{"formula": "AlCl3 adsorbed on fluorinated bixbyite Y2O3(111), with 3.1 bridging F per nm²", "case": "coverage 0.52 per nm², intact", "xc": "r2SCAN+rVV10", "deformation energy of the surface [eV]": 0.65, "deformation energy of the adsorbate [eV]": 0.81, "interaction energy of the deformed adsorbate and surface [eV]": -5.07, "nonlocal dispersion term of the adsorption energy [eV]": -0.37, "zero-point energy change on adsorption [eV]": 0.04, "highest harmonic wavenumber of the adsorbate [cm-1]": 752}
{"formula": "layered hexagonal (held flat) Al0.83Sc0.17N with compensating vacancies on 4.17% of the cation sites and compensating vacancies on 4.17% of the N sites", "case": "no applied stress, one SQS realization with cell contents Al38Sc8N46", "xc": "DFT (r2SCAN)", "lattice constant a [Å]": 3.368, "lattice constant c [Å]": 4.230}
{"formula": "gaseous PH2(tBu)", "case": "name: (tert-butyl)phosphine", "xc": "binary-encounter-Bethe (BEB) theory on Hartree-Fock orbitals with an ωB97M-V threshold", "remark": "not checked against measurements", "total electron-impact ionization cross section at 10 eV [Å²]": 0.166, "total electron-impact ionization cross section at 12 eV [Å²]": 0.622, "total electron-impact ionization cross section at 15 eV [Å²]": 1.94, "total electron-impact ionization cross section at 20 eV [Å²]": 5.30, "total electron-impact ionization cross section at 30 eV [Å²]": 10.2, "total electron-impact ionization cross section at 50 eV [Å²]": 14.1}
{"formula": "beta-gallium sesquioxide", "sg": "C2/m, no. 12", "case": "substitutional N on the O site, 3-coordinate O site, mean O–Ga bond length 1.87 Å, spin-only moments 1 μB (charge +2) and 0 μB (charge +1), charge +2 in a higher-lying local minimum", "xc": "DD-r2SCAN + one-dimensional multiphonon theory with HSE06 coupling", "remark": "the host also self-traps holes; from an extrapolated curve; the repulsion is overstated; such values missed their lab check badly, and real capture can be far faster", "direct multiphonon capture cross-section at 300 K (hole capture at charge +1) [cm²]": 7.9e-20}
{"formula": "SiH2F2_ads → SiH2F_ads + F_ads on silicon-terminated NbSi2(10-12)", "xc": "RPBE//rev-vdW-DF2", "activation barrier from the adsorbed reactant [eV]": 0.55, "energy of the transition state relative to the gas-phase reactant [eV]": 0.39}
{"formula": "Si(100)-(2×1) slab with one OH at the same end of every dimer in a row and one H at the opposite end", "case": "surface Si atom (bonded to O and 2 Si, and to O of the adsorbate; 1.5 Å below the adsorbate-free surface's top heavy atom) beside reacted N2O (split into N2 (with no bond to the surface) and O (on Si)), 0.85 nm⁻² coverage", "xc": "PBEsol ΔSCF on r2SCAN+rVV10 geometries", "remark": "other products may be lower", "core-level Si 2p3/2 binding energy (from the vacuum level of the adsorbate-free surface, calibrated to one measured line) [eV]": 105.23, "core-level Si 2p3/2 binding-energy shift (relative to the substrate's own line) [eV]": 1.52}
{"formula": "saturated AlN(10-10) with one Al–NH2 bond per topmost Al and one N–H bond per topmost N", "case": "band of the bend of NH bonded to three Al (the 3rd highest in wavenumber of 3 such; 2 modes per cell) at the reacting site after the step N-H* + HfCl4 → N-HfCl3* + HCl, 0.9 nm² supercell", "xc": "r2SCAN+rVV10", "remark": "noisy force constants; the product may have lower forms", "harmonic wavenumber (intensity-weighted mean) [cm-1]": 931, "harmonic wavenumber with D in place of H [cm-1]": 739}
{"formula": "vapor-phase conversion of NbI5 and SiH2Cl2 into NbClI4 and SiH2ClI by exchange of ligands", "xc": "PBE0-D3(BJ)//ωB97X-D3(BJ)", "remark": "not checked against measurements", "activation enthalpy at 298 K (from separated reactants, singlet path) [kJ/mol]": 61.7}